Calculated properties

Task: estimate the rev-vdW-DF2//r²SCAN+rVV10 result for MoCl5 adsorbed on a full inhibitor layer of acetic acid (bound by AcOH → C2H3O2* + ½ H2; 7.4 per nm²) on bare W(110) surface (1.48 nm² supercell) (remark: not checked against measurements; the adsorbed precursor is ionized, so this holds only at about one per cell).
Answer: molecular ΔE_ads (negative for binding) -1.46 eV

Task: estimate the HSE06-D3(BJ)//r²SCAN+rVV10 result for (cyclopentadienyl)tris(dimethylamido)hafnium adsorbed on a full inhibitor layer of methanesulfonic acid (bound by MeSO3H + NH2* → CH3SO3* + NH3; 3.4 per nm²) on amorphous Si3N4 with 4.3 NH2 and 4.3 NH per nm² (1.16 nm² cell) (remark: not checked against measurements; one patch of a glass that a learned potential made; the slab has a lower form).
Answer: molecular ΔE_ads (negative for binding) -0.87 eV

Task: estimate the r²SCAN+rVV10 result for tricarbonyl(2,3-dimethylbutadiene)ruthenium adsorbed on a full inhibitor layer of bis(dimethylamino)dimethylsilane (bound by SiMe2(NMe2)2 + H* → SiC4H12N* + C2H7N; 2.1 per nm²) on amorphous SiO2 with 4.1 OH per nm² (1.45 nm² cell) (remark: not checked against measurements; one patch of a glass that a learned potential made; the slab has a lower form).
Answer: molecular ΔE_ads (negative for binding) -0.74 eV

Task: estimate the HSE06-D3(BJ)//r²SCAN+rVV10 result for H2 adsorbed on amorphous Ta2O5 with 4.7 OH per square nanometre, following O-H* + MoO2Cl2 → O-MoO2Cl* + HCl (1.27 nm² supercell) (remark: not checked against measurements; one patch of a glass that a learned potential made; the precursor's own reaction is doubtful; the reference surface relaxed to a lower form; the slab has a lower form).
Answer: molecular ΔE_ads (negative for binding) -0.11 eV